(112̄0)-oriented YbZn₂As₂ surface (space group No. 164), 4.1 Å thick film; HISS; ionization energy: 5.0 eV
Sr₂Mg₂GaSn (space group No. 26); DFT-HSE06; density of states within about 0.4 eV of the Fermi level: 0.358 states/eV per atom